crystal & system & method & remark & dipolar hyperfine constant T for ⁴⁷Ti (A∥ = a$_{iso}$ + 2T) [MHz] \\
\hline
diamond-cubic Ge & Ti$_{\mathrm{i}}$, at the measured lattice, charge +2, spin 1, about C3v symmetry, nucleus: Ti with 10 Ge at 2.57 to 2.93 Å, part of the defect and with the most spin & HSE06 & transition-metal guests' couplings missed their lab check; the orbital term is left out, and may be large & 2.80 \\